DFT results

With HSE06 (relaxed in HSE06) + transition-state theory with r2SCAN prefactors, we obtain for an O vacancy in amorphous InGaZnO4 of low density (5.53 g/cm³) (168-atom sample no. 3) (remark: a learned potential made the glass; not checked against measurements; corrected for the glass's own relaxation) a base-10 logarithm of the defect diffusivity in cm²/s at 100 °C, Fermi energy at the conduction band edge, with trapping at charge 0 of -17.9, a base-10 logarithm of the defect diffusivity in cm²/s at 200 °C, Fermi energy at the conduction band edge, with trapping at charge 0 of -14.4, a base-10 logarithm of the defect diffusivity in cm²/s at 300 °C, Fermi energy at the conduction band edge, with trapping at charge 0 of -12.2 and a base-10 logarithm of the defect diffusivity in cm²/s at 400 °C, Fermi energy at the conduction band edge, with trapping at charge 0 of -10.6.
Calculations on hydrogen interstitial defect in a-Sn-Zn-O, Sn/Zn = 1/2 (154-atom model no. 1) with HSE06 + transition-state theory with r2SCAN prefactors (remark: a learned potential made the glass; the activation energy is too high, to judge by measurements on In-Ga-Zn oxides) yield a defect diffusivity at 100 °C in charge state +1, as log10(D in cm²/s) of -18.3, a defect diffusivity at 200 °C in charge state +1, as log10(D in cm²/s) of -15.1, a defect diffusivity at 300 °C in charge state +1, as log10(D in cm²/s) of -13.1 and a defect diffusivity at 400 °C in charge state +1, as log10(D in cm²/s) of -11.6.